DFT results

Sc<sub>5</sub>InN<sub>6</sub> in Pmmm, orthorhombic | r²SCAN | lowest optical-branch frequency at the BZ center (negative for an imaginary mode) 114.5 1/cm | lattice thermal conductivity at 300 K, averaged over x, y and z 16.22 W/m-K | κ<sub>l</sub>,avg (300 K, no isotope scattering) 16.23 W/m-K
ZnSnTeO6 in P312 | DD-r2SCANH | calculated band gap 4.45 eV